DFT results

Within r2SCAN+rVV10, monoclinic AgInO(AsO4) (C2/m, No. 12) is found to have a total magnetic moment per atom of 0.00 μ_B/atom. Within DFT (r2SCAN), orthorhombic Pd3Te2 (Cmcm, No. 63) is found to have a total magnetic moment per atom of 0.00 μ_B/atom. orthorhombic Ga3Se4 (Pnma, No. 62) was studied in r2SCAN+rVV10, where its total magnetic moment per atom equals 0.00 μ_B/atom. monoclinic Mg2MnGa2V3O2(PO4)4(OH)F (Pm, No. 6) was studied in r2SCAN+U, where its total magnetic moment per atom equals 0.00 μ_B/atom.